DFT results

Q: What does DFT-r2SCAN give for Sr3MgPd (No. 8)?
A: The calculated density is 3.37 g/cm^3, the decomposition energy ΔEd (compound minus competing phases) is 75 meV/atom, the cohesive energy per atom is 2.49 eV per atom and the N(EF) is 0.72 per eV per atom.

Task: estimate the DFT-r2SCAN result for Ir2HfSi (No. 62).
Answer: calculated density 15.97 g/cm^3, decomposition energy ΔEd (compound minus competing phases) 38 meV/atom, cohesive energy per atom 7.30 eV per atom and N(EF) 0.54 per eV per atom

Task: estimate the r2SCAN+rVV10 result for orthorhombic silicon(IV) selenide.
Answer: calculated density 3.68 g/cm^3, decomposition energy ΔEd (compound minus competing phases) 15 meV/atom and cohesive energy per atom 3.90 eV per atom
In experiments on SiSe2 (Ibam), the density is 3.65 g/cm³. In experiments on SiSe2 (phase not stated), the cohesive energy is 3.61 eV per atom (heats of formation).

Task: estimate the DFT-r2SCAN result for In3SiO6 (R-3).
Answer: calculated density 6.49 g/cm^3, decomposition energy ΔEd (compound minus competing phases) 238 meV/atom, cohesive energy per atom 4.81 eV per atom and N(EF) 0.11 per eV per atom

Q: What does DFT-r2SCAN give for matlockite-type strontium bromide fluoride?
A: The calculated density is 4.70 g/cm^3, the decomposition energy ΔEd (compound minus competing phases) is -60 meV/atom and the cohesive energy per atom is 4.72 eV per atom.

Task: estimate the DFT-r2SCAN result for perovskite SrIrO3 (Pnma).
Answer: calculated density 8.85 g/cm^3, decomposition energy ΔEd (compound minus competing phases) 51 meV/atom, cohesive energy per atom 5.28 eV per atom and N(EF) 0.40 per eV per atom

Task: estimate the r2SCAN+U result for rhombohedral LaCuO3.
Answer: calculated density 7.21 g/cm^3 and decomposition energy ΔEd (compound minus competing phases) 14 meV/atom

Task: estimate the DFT-r2SCAN result for Mg2HgSe3 (No. 36).
Answer: calculated density 4.93 g/cm^3, decomposition energy ΔEd (compound minus competing phases) 13 meV/atom and cohesive energy per atom 2.97 eV per atom

Q: What does DFT-r2SCAN give for BaSr2Mn2Si4O14 (No. 5)?
A: The calculated density is 4.29 g/cm^3, the decomposition energy ΔEd (compound minus competing phases) is -4 meV/atom and the cohesive energy per atom is 6.06 eV per atom.

Task: estimate the DFT-r2SCAN result for rubidium indium molybdate (No. 164).
Answer: calculated density 3.83 g/cm^3, decomposition energy ΔEd (compound minus competing phases) 7 meV/atom and cohesive energy per atom 5.23 eV per atom

Q: What does DFT-r2SCAN give for La2MgIn8 (No. 123)?
A: The calculated density is 6.84 g/cm^3, the decomposition energy ΔEd (compound minus competing phases) is 25 meV/atom, the cohesive energy per atom is 3.05 eV per atom and the N(EF) is 0.42 per eV per atom.

Task: estimate the DFT-r2SCAN result for Ta4AlC3 MAX phase.
Answer: calculated density 12.78 g/cm^3, decomposition energy ΔEd (compound minus competing phases) 4 meV/atom, cohesive energy per atom 7.94 eV per atom and N(EF) 0.35 per eV per atom
As measured, it has a density of 12.9 g/cm³ (α (413 MAX phase), theoretical density from lattice parameters).

Task: estimate the r2SCAN+rVV10 result for LiMoS2 (No. 2).
Answer: calculated density 4.55 g/cm^3, decomposition energy ΔEd (compound minus competing phases) 1 meV/atom and cohesive energy per atom 4.59 eV per atom

Q: What does DFT-r2SCAN give for CuMg4O5 (I4/mmm)?
A: The calculated density is 4.30 g/cm^3, the decomposition energy ΔEd (compound minus competing phases) is 38 meV/atom, the cohesive energy per atom is 4.99 eV per atom and the N(EF) is 0.09 per eV per atom.

Q: What does r2SCAN+rVV10 give for La3InTe6 (No. 36)?
A: The calculated density is 5.88 g/cm^3, the decomposition energy ΔEd (compound minus competing phases) is 40 meV/atom and the cohesive energy per atom is 4.52 eV per atom.

Q: What does DFT-r2SCAN give for NbW4 (R-3m)?
A: The calculated density is 16.93 g/cm^3, the decomposition energy ΔEd (compound minus competing phases) is 2 meV/atom, the cohesive energy per atom is 7.71 eV per atom and the N(EF) is 0.37 per eV per atom.